compound  symmetry  system  functional  result
Ga₃InPSb₃  P3m1  -  r²SCAN  lattice constant a 4.280 Å; c-axis length 14.20 Å; crystallographic density D_x 5.311 g/cc; mean NN distance 2.577 Å; shortest Ga nearest-neighbour distance 2.383 Å; longest Ga–neighbour distance in the first coordination sphere 2.674 Å
ScZrTaO6  P42nm  +1.2% biaxial strain in the (001) plane  PBEsol  lowest ω_opt(Γ) (< 0 if imaginary) 59.82 cm^-1